Computed values

a Σ = 19 (116) copper grain boundary with C inserted into cavity 2, a second C substituted at the expanded site and the compressed site left vacant was studied in PET-MAD (a learned potential), where its segregation energy normalized by the number of defects equals -1.13 eV, its GB energy equals -0.109 J/m2 and its excess free volume equals 0.611 angstrom. Within r2SCAN, a (112̄3) grain boundary in ruthenium with interstitial sulfur at both site 1 and site 2 is found to have a segregation energy normalized by the number of defects of -2.51 eV, an excess free volume of 1.07 angstrom and a specific grain boundary resistance of 0.8496 fΩ m². a Σ5(210) grain boundary in Cu with S for its tight atom was studied in LDA (Quantum ESPRESSO, on a learned potential's structure), where its segregation energy normalized by the number of defects equals -1.14 eV. Within PET-MAD (a learned potential), a Σ5(210) grain boundary in copper with oxygen atoms occupying interstices 1 and 2 is found to have a segregation energy normalized by the number of defects of -1.14 eV, a GB energy of -1.58 J/m2 and an excess free volume of 2.05 angstrom.